First-principles data

r2SCAN gives CsPbF3 in R3c a spontaneous electric polarisation (Ps) of 2.2 μC cm⁻², an upper limit of the energy barrier to polarisation reversal of 4.8 meV per atom, a polar well depth ΔE per atom (upper bound) of 4.8 meV per atom, an upper limit on the intrinsic ferroelectric switching field Esw of 24.5 MV/cm and an energy of the nonpolar reference structure relative to the polar phase of 4.8 meV per atom.